{"formula": "rhombohedral Al7P2AsSb4", "sg": "R3m", "case": "Sn_Al defect (site 3 of 7), 1 out of 28", "xc": "DFT (LDA)", "calculated energy gap between occupied and unoccupied states [eV]": 0.000}
{"formula": "tetragonal BaIn2Te4", "sg": "I422", "case": "(100) face, 12.7 Å thick film", "xc": "DFT (LDA)", "remark": "doubtful: it includes the strain energy of another functional's geometry", "surface formation energy [J/m²]": 0.29}
{"formula": "CoGa2Al6", "sg": "Immm", "xc": "DFT (LDA)", "DOS near EF (about ±0.2 eV) [states/eV per atom]": 0.272}
{"formula": "monoclinic Li2BrI", "sg": "Cm", "case": "(010) face, 4.3 Å thick film", "xc": "GW (G₀W₀@PBE)", "remark": "doubtful", "calculated Eg [eV]": 8.01}